Simulation summary

With r2SCAN+rVV10, we obtain for Al2O2ClF [P21/m] a calculated band gap of 6.66 eV.
Calculations on Ti3Re3Ge2Si [P-62m] with DFT (r2SCAN) yield a shear modulus of 129 GPa and a Young's modulus of 327 GPa.